With r2SCAN+SOC, we obtain for AsAuMnO in P4/nmm a MAE per unit volume of -1.11 MJ/m³ and an E_MAE of -0.52 meV per magnetic atom.
Calculations on the 193Ir Mössbauer spectrum of IrNiSe4 in P2/m with r2SCAN+rVV10 yield a Mössbauer quadrupole splitting of iridium of 1.69 mm/s, an Ir-site Vzz of 10.1 ×10²¹ V/m² and an Ir quadrupolar asymmetry parameter ηQ of 0.75.